DFT results

## ordered Hf0.25Zr0.75O2 [Amm2], Hf_Zr (q = 0) center (site 1 of 2), supercell size: 24 atoms
r²SCAN results
mean outward relaxation of the nearest neighbours around the defect: -0.024 Å
maximum atomic displacement in the host lattice: 0.025 Å

## α-Ti [P63/mmc], neutral Ti vacancy, 36-atom cell
GGA-PBE results
mean outward relaxation of the nearest neighbours around the defect: -0.014 Å
maximum atomic displacement in the host lattice: 0.044 Å

## Sc5N4P [R-3m], V_Sc (q = 0) center (site 2 of 3), supercell size: 30 atoms
GGA-PBE results
mean outward relaxation of the nearest neighbours around the defect: 0.164 Å
maximum atomic displacement in the host lattice: 0.192 Å

## Mo6IrCu [P4/mmm], neutral Cu vacancy, 32-atom cell
GGA-PBE results
mean outward relaxation of the nearest neighbours around the defect: -0.014 Å
maximum atomic displacement in the host lattice: 0.021 Å

## Pt2NaSe3 [P6_3mc], Na_Pt (q = 0) center (6-fold site), supercell size: 24 atoms
GGA-PBEsol results
mean outward relaxation of the nearest neighbours around the defect: 0.297 Å
maximum atomic displacement in the host lattice: 0.370 Å

## kyanite (Al2SiO5), V_Al (q = 0) center (site 3 of 4), supercell size: 32 atoms
r²SCAN results
mean outward relaxation of the nearest neighbours around the defect: 0.168 Å
maximum atomic displacement in the host lattice: 0.223 Å

## CuAu-ordered Ga0.5Al0.5As [P-4m2], V_Al (q = 0) center, supercell size: 32 atoms
DFT-LDA results
mean outward relaxation of the nearest neighbours around the defect: -0.269 Å
maximum atomic displacement in the host lattice: 0.286 Å

## ordered ZrSnS3.5Se0.5 [Cm], V_S (q = 0) center (site 3 of 5), supercell size: 24 atoms
r²SCAN results
mean outward relaxation of the nearest neighbours around the defect: 0.105 Å
maximum atomic displacement in the host lattice: 0.571 Å